DFT results

With HSE06, we obtain for KSmO2 in R-3m (ε_[11-20] = +2.25%, uniaxial) a largest spin moment on one atom of 4.915 μB.
With r²SCAN, we obtain for NaCuMnSe2 in Cm (biaxial ε∥ = +1.6%, (001) plane) a largest spin moment on one atom of 4.268 μB, an energy relative to the unstrained cell of 3.208 meV/atom and a mean in-plane stress, positive in tension of 1.558 GPa.
Calculations on Cd3MnS3Se in P4/mmm with HSE06 (remark: not the ground state) yield a largest spin moment on one atom of 4.585 μB.
Calculations on LaIrCoO6 in P312 (at p = 2 GPa) with HSE06 yield a largest spin moment on one atom of 1.531 μB.
With LDA (VWN), we obtain for MnNiGe in P63/mmc (parallel (FM) spin order) a largest spin moment on one atom of 2.447 μB.
Calculations on NaFeO6I in P312 (at p = 5 GPa) with LDA+U yield a largest spin moment on one atom of 3.555 μB.
Calculations on MgVBr6 in R-3 (-1.5% biaxial strain in the (0001) plane) with HSEsol yield a largest spin moment on one atom of 1.207 μB.
With PBEsol, we obtain for FeSbO4 in C2 a largest spin moment on one atom of 3.801 μB.
With LMBJ, we obtain for TiMnO4 in P21/c a largest spin moment on one atom of 2.510 μB.
Calculations on Sr3CuPtO6 in C2/c with HSE06 yield a largest spin moment on one atom of 0.679 μB.
With PBEsol+SOC, we obtain for C10H14FeN4O12 in P-1 a largest spin moment on one atom of 3.661 μB and a largest orbital moment on one atom, in size of 0.098 μB.
With mTASK, we obtain for Na2AlNiO4 in P2/m (remark: not the ground state) a largest spin moment on one atom of 0.991 μB.